Simulation summary

A (001) slab of cobalt nickel silicide CoNiSi4 in P4/mmm (slab: large) was studied in the study of adsorption in BEEF-vdW (on RPBE's structures), where its spread of the adsorption energy of N over BEEF-vdW's ensemble equals 0.20 eV.
the Li-Ni-Ga compound Li2Ni2Ga3 in R-3m was studied in r2SCAN, where its density equals 6.40 g/cm³, its cohesive energy equals 3.38 eV/atom and its states at Fermi level equals 0.293 per eV per atom.
zircon-type ScAsO4 was studied in r2SCAN, where its formation energy equals -2.47 eV per atom.
A (011) slab of cesium copper hafnium selenide CsCuHfSe3 in Cmcm (slab: large) was studied in the study of adsorption in HSE06 (starting from r2SCAN+rVV10's structures), where its adsorption energy of CO by HSE06 equals -0.74 eV.
the Ni-Ru-Zn compound Ni6RuZn in I4_1/amd was studied in r2SCAN, where its shear modulus equals 96 GPa and its Young's modulus equals 250 GPa.
Within r2SCAN, La3GaHf5Se3S10 in C2/m is found to have a shear modulus of 21 GPa and a Young's modulus of 55 GPa.
Within r2SCAN, AcTh2Ru3 in Pmmn is found to have a shear modulus of 27 GPa and a Young's modulus of 73 GPa.
CsC4Bi2Se in P2/m was studied in r2SCAN, where its formation energy equals -0.28 eV per atom.
A (100) slab of PaO(BO3) in P-1 was studied in r2SCAN+rVV10, where its surface energy equals 0.30 J/m².
CsGdIn7Ga3Te12 in I222 was studied in r2SCAN+rVV10 (remark: the magnetic order is undecided), where its largest atomic moment equals 7.04 μB, its magnetisation equals 0.10 T and its lead of parallel spins over the best other order equals -3 meV per magnetic atom.
Within B3LYP, Bi7AlSi8O28 in C2 is found to have a density of 6.02 g/cm³ and an energy above competing phases of 81 meV/atom.
Cu2ZnSiSe4 in P-42m was studied in r2SCAN, where its formation energy equals -0.47 eV per atom.